DFT results

| Formula | Symmetry | Functional | Site magnetic moment (max.) [μ_B] | net magnetization [T] | Magnetic energy difference ΔE = E<sub>other</sub> − E<sub>FM</sub> (lowest-energy other order) [meV per magnetic atom] |
|---|---|---|---|---|---|
| Fe<sub>9</sub>AsTe<sub>7</sub> | P4mm, tetragonal | r2SCAN | 3.07 | 0.00 | -131 |